Calculated properties

T-phase (P42/nmc) Hf0.5Zr0.5O2 (100) film with 10 layers of metal ions and vacuum on both sides, indices in the a, b, c = 3.6, 3.6, 5.2 Å setting, Hf/Zr alternating plane by plane, adsorbate-free by r2SCAN+rVV10 (remark: not checked against measurements; it may have no barrier to the lower form; only metastable) → surface stress component parallel to the 5.18 Å lattice vector (positive = tensile) 1.92 N/m, in-plane surface stress normal to the 5.18 Å lattice vector (positive = tensile) 8.64 N/m, absolute off-diagonal component of the surface stress tensor, with one axis along the 5.18 Å cell edge 0.16 N/m
a free-standing (-101) film of 8 cation layers cut from monoclinic (P21/c) HfO2, with 3 HCl taken up on each face per 35 Å² cell by r2SCAN+rVV10 (remark: not checked against measurements) → surface stress component parallel to the 5.18 Å lattice vector (positive = tensile) 0.85 N/m, in-plane surface stress normal to the 5.18 Å lattice vector (positive = tensile) -0.22 N/m, absolute off-diagonal component of the surface stress tensor, with one axis along the 5.18 Å cell edge 0.01 N/m